DFT results

compound & space group & case & functional & remark & result \\
\hline
wurtzite AlN & P63mc & Sc on Al's site next to a vacancy of Al, net spin 3 μB at charge 0 and 2 μB at charge -1 & DD-r2SCAN & the spin is unsure & mass-weighted displacement ΔQ between charge states 0 and -1 1.78 amu^½ Å; maximum displacement of any atom between the q = 0 and q = -1 geometries 0.17 Å \\
monoclinic ZrO2 & P21/c & Ir on Zr's site, net spin 4 μB at charge +3 and 3 μB at charge +2 & HISS & the spin is unsure & mass-weighted displacement ΔQ between charge states +3 and +2 2.64 amu^½ Å; maximum displacement of any atom between the q = +3 and q = +2 geometries 0.15 Å \\
corundum (aluminium oxide) & - & Wᵢ center, spin magnetic moments of 0 and 1 μB in charge states 0 and -1, respectively & DD-r2SCAN & one charge is never the lowest (negative U) & mass-weighted displacement ΔQ between charge states 0 and -1 7.90 amu^½ Å; maximum displacement of any atom between the q = 0 and q = -1 geometries 1.32 Å \\
cubic diamond (carbon) & - & nearest-neighbor v_C–Hᵢ pair, spin magnetic moments of 1 and 2 μB in charge states 0 and -1, respectively & HISS & may be a broken-symmetry spin state & mass-weighted displacement ΔQ between charge states 0 and -1 0.39 amu^½ Å; maximum displacement of any atom between the q = 0 and q = -1 geometries 0.06 Å \\